First-principles data

At the r2SCAN molecular dynamics level, the recoil ejection of NH from the surface of β-Si₃N₄(0001) with surface densities of 6.0 nm⁻² for OH and 6.0 nm⁻² for NH (outward momentum normal to the surface imparted to the entire NH moiety, attached via 2 N–Si bonds with its N lying 1.35 Å beneath the topmost atom, 1.50 nm² simulation cell, 0 K) (remark: not checked against measurements) shows an outward kinetic energy left to the NH once it has escaped (estimated after a recoil of 11.47 eV) of 0.47 eV and an outward kinetic energy left to the NH once it has escaped (estimated after a recoil of 11.92 eV) of 1.21 eV.